Within r2SCAN, Pd3Te2Se2 (Cm) is found to have a B0 of 80 GPa.
Within r2SCAN, ordered Na0.5Li0.5RaAgAs2 (C222) is found to have a B0 of 48 GPa.